Task: estimate the PBEsol+DMFT result for gamma′-TiCo3 ((110) plane strained biaxially by -1.5%).
Answer: max. long-lived d moment (PM state) 0.311 μ_B, max. instantaneous d moment 1.616 μ_B and quasiparticle mass enhancement factor m*/m_b 1.586

Task: estimate the PBEsol+DMFT result for AgRu [R-3m].
Answer: max. long-lived d moment (PM state) 0.439 μ_B, max. instantaneous d moment 1.651 μ_B and quasiparticle mass enhancement factor m*/m_b 1.460

Q: What does PBEsol+DMFT give for CoCuAs [F-43m]?
A: The max. long-lived d moment (PM state) is 0.372 μ_B, the max. instantaneous d moment is 1.465 μ_B and the quasiparticle mass enhancement factor m*/m_b is 1.537.

Q: What does PBEsol+DMFT give for ZnNi5 [P-62m]?
A: The max. long-lived d moment (PM state) is 0.258 μ_B, the max. instantaneous d moment is 1.013 μ_B and the quasiparticle mass enhancement factor m*/m_b is 2.125.